We ran r2SCAN+rVV10 on wurtzite AlN co-doped with Mg (25% of cation sites) and Ta (12.5% of cation sites) ((0001) film at +3% biaxial strain, one quasi-random Al30Mg12Ta6N48 cell, single domain) (remark: this method missed its lab check; functionals disagree widely) and found that its d33,f along the film normal is 25.54 pm/V.